- Au$_2$Y$_7$Te$_2$ (Imm2, no. 44), neutral Te vacancy (VTe) (8-fold site), 33 atoms per supercell: r²SCAN+SOC DOS within ~0.4 eV of E$_F$ 0.885 states/eV per atom
- IrCoMo$_6$ (Pm$\bar{3}$, no. 200): r2SCAN volume 15.0 Å³/atom
- Ru2O5 (C2/m), (100) surface, 7.7 Å film: r²SCAN+SOC DOS within ~0.2 eV of E$_F$ 0.567 states/eV per atom
- Cd2ZnSeTe2 (Cmc21), (100) surface, 19.8 Å film: HSE06 E$_{vac}$ − E$_{CBM}$ 3.84 eV
- Ti2WGa2 (P4/mbm): TPSS DOS within ~0.4 eV of E$_F$ 0.644 states/eV per atom
- rock-salt scandium monosulfide (Fm$\bar{3}$m, no. 225), In at the Sc position (InSc), 1/27 substitution: PBEsol substitution energy E$_{sub}$ 4.00 eV
- Rb3KCu2P2 (Pm), neutral P vacancy (8-fold site), 32-atom cell, from the pure elements: r2SCAN formation energy E$_f$ 3.91 eV
- InPd$_8$ (I4/mmm, no. 139): BEEF-vdW calculated band gap 0.00 eV
- MgCu2SiSe4 (I-42m), Sn substituting for Si, 1 in 4: r2SCAN calculated largest energy gap near the Fermi level 0.832 eV, calculated occupied-unoccupied gap 0.832 eV
- Mo$_4$V (R$\bar{3}$m, no. 166): SOGGA DOS within ~0.4 eV of E$_F$ 0.566 states/eV per atom
- HfBaAs$_2$O$_8$ (P$\bar{3}$, no. 147): MACE-MPA-0 (machine-learned potential) bulk modulus K 36 GPa
- Ni (R-3m), (0001) surface, 12.0 Å film: HSE06 calculated band gap 0.00 eV; vs lab value: bulk Ni (phase not stated): band gap 0 eV (a metal, no gap)
- Sn$_4$GeS$_4$Se (Cm, no. 8), In at the Sn position (InSn) (site 1 of 4), 1/12 substitution: rMS-RPBEl (remark: doubtful: the moment doesn't fit the electron count, so bands are partly filled on this k-mesh) total magnetization of the cell 0.756 μ_B, largest on-site spin moment 0.141 μ_B
- CoFe$_{12}$Ge$_3$ (Pm$\bar{3}$m, no. 221), neutral Co antisite on the Ge site (CoGe), 32 atoms per supercell: PBEsol DOS within ~0.4 eV of E$_F$ 0.965 states/eV per atom, spin polarisation of the electronic states near the Fermi level -20.15 %, total magnetization of the cell 54.24 μ_B, largest on-site spin moment 2.462 μ_B
- NiCo$_5$Rh$_2$ (R3m, no. 160): PBEsol formation energy 0.08 eV atom⁻¹
- GaZn$_3$La$_4$ (R$\bar{3}$m, no. 166): PBEsol bulk modulus K 54 GPa
- Ga$_2$InBP$_4$ (Pm, no. 6): GFN1-xTB (tight binding) bulk modulus K 81 GPa
- SnPb$_4$Se$_2$Te$_3$ (Cm, no. 8), (010) surface, slab thickness = 6.7 Å: PBEsol E$_{vac}$ − E$_{VBM}$ 4.45 eV
- Mg3Ga (P-6m2): PBEsol DOS within ~0.2 eV of E$_F$ 0.365 states/eV per atom
- NiCu5Al4 (P3m1), Si substituting for Al (site 1 of 4), 6.25% Si: PBEsol (remark: doubtful) total magnetization of the cell 0.657 μ_B
- NbTi$_2$C (C2/m, no. 12): rev-vdW-DF2 DOS within ~0.2 eV of E$_F$ 0.884 states/eV per atom, mean carrier speed at the Fermi energy 2.973 10⁵ m/s
- ZnBeS$_2$ (Pna2$_1$, no. 33), (100) surface, slab thickness = 6.2 Å: HISS E$_{vac}$ − E$_{VBM}$ 7.33 eV
- zircon-type CrEuO$_4$, (110) surface, slab thickness = 10.3 Å: r2SCAN calculated band gap 0.00 eV
- Cu2MnGaSe4 (I-42m), Ge substituting for Ga, 1 in 4: MACE-MPA-0 (machine-learned potential) substitution energy E$_{sub}$ 0.79 eV
- TiZr$_3$Si$_4$O$_{16}$ (C2, no. 5): HSE06 calculated band gap 4.04 eV
- Zn$_2$Hg$_3$Cd$_2$Te$_7$ (Cm, no. 8): HSE06 calculated occupied-unoccupied gap 0.578 eV
- VTi$_5$C$_3$ (Cmmm, no. 65), W at the vanadium position (W$_\text{V}$), 1/4 substitution: PBEsol DOS within ~0.4 eV of E$_F$ 0.635 states/eV per atom
- Bi$_2$AgIrO$_8$ (P2/m, no. 10), Se at the Bi position (SeBi), 1/4 substitution: PBEsol substitution energy E$_{sub}$ 1.79 eV
- NbTa$_2$CN$_2$ (Cm, no. 8), neutral C vacancy (VC) (next to 6 Ta), 36-atom supercell, elemental reference states: r2SCAN formation energy E$_f$ 2.06 eV
- tetragonal lead(II,IV) oxide, Fe at the Pb position (FePb) (3-fold site), 1/12 substitution: vdW-DF-cx (remark: doubtful: the moment doesn't fit the electron count, so bands are partly filled on this k-mesh) total magnetization of the cell 4.135 μ_B, largest on-site spin moment 3.484 μ_B
- NiSr$_2$O$_3$Cl (P4/nmm, no. 129), (100) surface, slab thickness = 3.8 Å: LDA DOS within ~0.2 eV of E$_F$ 0.427 states/eV per atom, spin polarisation of the electronic states near the Fermi level -7.54 %, largest on-site spin moment 0.781 μ_B
- Cd$_4$SSe$_2$Te (I$\bar{4}$2m, no. 121), I at the Se position (ISe), 1/8 substitution: r2SCAN substitution energy E$_{sub}$ 1.17 eV